Formula	Symmetry	System	Method	Remark	Result	measured
PtSeTe(010) surface	P2<sub>1</sub>/m	9.8-Å-thick slab	DFT (PBEsol)	-	surface energy σ 1.0 J m⁻²	-
Heusler ScAg<sub>2</sub>In	-	gold dopant on a silver site (Au<sub>Ag</sub>), 1 in every 16 substituted	r2SCAN+SOC	doubtful: it includes the strain energy of another functional's geometry	substitution energy E<sub>sub</sub> -0.8 eV	-
HfSn<sub>3</sub>S<sub>3</sub>Se<sub>5</sub>	P3m1	chlorine dopant on a sulfur site (Cl<sub>S</sub>) (site 3 of 3), 1 in every 9 substituted	rVV10	doubtful	substitution energy E<sub>sub</sub> -0.5 eV	-
Rh<sub>3</sub>Co<sub>4</sub> intermetallic	R3m	ruthenium dopant on a cobalt site (Ru<sub>Co</sub>) (site 3 of 4), x_Ru = 25%	DFT (LDA)	-	density of states N(E) averaged over approximately E<sub>F</sub> ± 0.4 eV 1.545 states/eV per atom; degree of spin polarisation around E<sub>F</sub> -10.26 %; total spin magnetic moment of the cell 4.816 μ_B; highest spin moment of any atom 1.622 μ_B	-
tantalum aluminum oxide (Ta<sub>2</sub>AlO<sub>6</sub>)	P4<sub>2</sub>/mnm	-	HSE03	-	computed bandgap energy 0.0 eV	-
potassium manganese chloride (KMnCl<sub>3</sub>)	P4/mbm	-	WC	not the ground state; doubtful: it includes the strain energy of another functional's geometry	ΔE<sub>f</sub> -1.4 eV atom⁻¹	KMnCl3 (phase not stated): formation enthalpy -223.4 kcal/mol (298 K, solution calorimetry)
uranium cobalt arsenide (UCoAs<sub>2</sub>)	P4/nmm	-	DFT (r2SCAN)	-	density of states N(E) averaged over approximately E<sub>F</sub> ± 0.4 eV 0.922 states/eV per atom; degree of spin polarisation around E<sub>F</sub> 42.68 %; highest spin moment of any atom 1.681 μ_B	-
strontium titanium cobalt oxide (Sr<sub>4</sub>TiCoO<sub>8</sub>)	Cmmm	sulfur dopant on an oxygen site (S<sub>O</sub>) (next to 1 Co), 1 in every 16 substituted	DFT (PBEsol)	-	substitution energy E<sub>sub</sub> 2.4 eV	-
Mg14InSn	P4/mmm	-	mBEEF	-	density of states N(E) averaged over approximately E<sub>F</sub> ± 0.4 eV 0.406 states/eV per atom	-
Hf<sub>3</sub>RhCu<sub>2</sub> intermetallic	-	(110) thin film, ~9 Å slab cut parallel to {110} of the cubic parent structure, with Ag occupying the outermost Cu sites	DFT (PBEsol)	-	vacuum work function 4.3 eV	-
indium aluminum phosphide (InAl<sub>4</sub>P<sub>5</sub>)	I-4	(100)-oriented surface, 8.8-Å-thick slab	rMS-RPBEl	-	valence band maximum below the vacuum level 5.6 eV	-
β-GaS	-	cadmium dopant on a gallium site (Cd<sub>Ga</sub>), 1 in every 16 substituted	r2SCAN+D3(BJ)	doubtful: the moment doesn't fit the electron count, so bands are partly filled on this k-mesh	total spin magnetic moment of the cell 0.570 μ_B; highest spin moment of any atom 0.065 μ_B	-
tin silicide (Sn<sub>7</sub>Si<sub>5</sub>)	Pm	neutral silicon monovacancy (V<sub>Si</sub>) (site 4 of 5), supercell size: 24 atoms	r2SCAN+rVV10	-	computed E<sub>gap</sub> (HOMO-LUMO) 0.000 eV	-
MgCd<sub>2</sub>SSe<sub>2</sub>	Cm	-	DFT (r2SCAN)	-	length of lattice vector a 15.60 Å; lattice parameter b 4.237 Å; c-axis lattice parameter 10.07 Å	-
AlBrI<sub>2</sub>	Cm	neutral aluminum monovacancy (V<sub>Al</sub>), supercell size: 36 atoms	DD-r2SCANH	-	computed largest energy gap near the Fermi level 2.642 eV; computed E<sub>gap</sub> (HOMO-LUMO) 0.000 eV; highest spin moment of any atom 0.126 μ_B	-
calcium titanium oxide (CaTi<sub>2</sub>O<sub>4</sub>)	Cmcm	iron dopant on a titanium site (Fe<sub>Ti</sub>), 1 in every 12 substituted	DFT (LDA)	-	density of states N(E) averaged over approximately E<sub>F</sub> ± 0.4 eV 0.412 states/eV per atom; degree of spin polarisation around E<sub>F</sub> -11.46 %; total spin magnetic moment of the cell 2.697 μ_B; highest spin moment of any atom 3.179 μ_B	-
In<sub>4</sub>Al<sub>3</sub>P<sub>6</sub>Sb	P1	germanium dopant on a phosphorus site (Ge<sub>P</sub>) (site 1 of 6), 1 in every 12 substituted	PET-OMAD-S (machine-learned potential)	-	substitution energy E<sub>sub</sub> 1.5 eV	-
yttrium hafnium nitride (Y<sub>2</sub>HfN<sub>3</sub>)	I4/mmm	-	rev-vdW-DF2	-	density of states N(E) averaged over approximately E<sub>F</sub> ± 0.2 eV 0.183 states/eV per atom	-
strontium scandium copper telluride (SrScCuTe<sub>3</sub>)	P2<sub>1</sub>/m	(010)-oriented surface, 8.4-Å-thick slab	DFT (PBEsol)	-	EA 3.6 eV	-
magnesium cadmium zinc telluride (MgCdZn<sub>3</sub>Te<sub>5</sub>)	Imm2	(100)-oriented surface, 4.4-Å-thick slab	DFT (PBEsol)	-	EA 3.2 eV	-
BaPtGa intermetallic	P4/nmm	-	hybrid DFT (HSE06)	-	computed bandgap energy 0.0 eV	-
niobium nickel silicide (NbNiSi)	Imma	neutral nickel monovacancy (V<sub>Ni</sub>), supercell size: 36 atoms	DFT (PBEsol)	-	density of states N(E) averaged over approximately E<sub>F</sub> ± 0.4 eV 0.681 states/eV per atom	-
tantalum tungsten carbide (TaWC<sub>2</sub>)	P-6m2	(11-20)-oriented surface, 4.4-Å-thick slab	SOGGA	-	density of states N(E) averaged over approximately E<sub>F</sub> ± 0.2 eV 0.645 states/eV per atom	-
HfRhCoGa	F-43m	(110) surface, 8.6 Å film	DFT (r2SCAN)	-	net spin moment 0.2 Bohr magnetons per atom	-
NiAs-type SnCu	-	gallium dopant on a copper site (Ga<sub>Cu</sub>), 1 in every 16 substituted	SOGGA	doubtful: it includes the strain energy of another functional's geometry	substitution energy E<sub>sub</sub> 0.3 eV	-
TiCrC	R3m	(11-20) surface, 7.4 Å film	DFT (PBEsol)	-	vacuum work function 3.4 eV	-
MgTi2Sn	P4/mmm	Au substituting for Mg, 1 in 8	DFT (r2SCAN)	-	density of states N(E) averaged over approximately E<sub>F</sub> ± 0.4 eV 0.914 states/eV per atom	-
Sr<sub>2</sub>FeGa<sub>3</sub> intermetallic	P6<sub>3</sub>/mmc	manganese dopant on an iron site (Mn<sub>Fe</sub>), 1 in every 6 substituted	DFT (r2SCAN)	not the ground state; doubtful	substitution energy E<sub>sub</sub> -0.7 eV	-
yttrium manganese germanide (YMnGe)	P4/nmm	-	MACE-MPA-0 (machine-learned potential)	without LO-TO splitting	highest-frequency Γ mode without LO–TO splitting 208 cm^-1	-
Ag5PO4Se	P4/nmm	Si substituting for P, 1 in 4	r2SCAN+D3(BJ)-ATM	-	substitution energy E<sub>sub</sub> 0.4 eV	-
Sc<sub>3</sub>Se<sub>2</sub>S(001) surface	Immm	11.4-Å-thick slab	r2SCAN+SOC	-	computed bandgap energy 0.0 eV	-
Sb<sub>6</sub>SeTe<sub>8</sub>	-	neutral antimony monovacancy (V<sub>Sb</sub>) (next to 1 Se and 5 Te) in a sheet, supercell size: 30 atoms	vdW-DF3-opt2	-	vacuum work function 4.9 eV	-